SrGe2O5 (P-1, no. 2), Sb at the Ge position (Sb_Ge) (site 1 of 3), 1 out of 8 by MACE-MPA-0 (machine-learned potential) -> substitution energy E_sub 0.67 eV
Ir3RhAl4 (I4/mmm, no. 139), Pb at the Al position (Pb_Al), 1 out of 16 by rev-vdW-DF2 (remark: doubtful: it includes the strain energy of another functional's geometry) -> substitution energy E_sub 5.05 eV
HfTi4N5 (I4/mmm, no. 139), Zr at the Hf position (Zr_Hf), 1 out of 5 by r2SCAN+SOC (remark: doubtful: it includes the strain energy of another functional's geometry) -> substitution energy E_sub 0.14 eV
InGa5Sb6 (R3, no. 146), Se at the Sb position (Se_Sb) (site 4 of 4), 1 out of 24 by PBEsol+D3(BJ) (remark: doubtful: it includes the strain energy of another functional's geometry) -> substitution energy E_sub 0.08 eV
AlAsSe3 (C2/m, no. 12), Te at the Se position (Te_Se) (next to 2 Al and 1 As), 1 out of 18 by rVV10 -> substitution energy E_sub 0.69 eV
hexagonal perovskite Ba5Nb4O15, Re at the Nb position (Re_Nb) (6-fold site), 1 out of 4 by r2SCAN+rVV10 -> substitution energy E_sub 5.01 eV
NbMnPd2 (P4/mmm, no. 123), vanadium at the Nb position, 1 out of 8 by r²SCAN (remark: doubtful) -> substitution energy E_sub -0.47 eV
InGaZnO4 (R3m, no. 160), Tl at the Zn position (Tl_Zn), 1 out of 4 by AM05 (remark: doubtful: it includes the strain energy of another functional's geometry) -> substitution energy E_sub 2.64 eV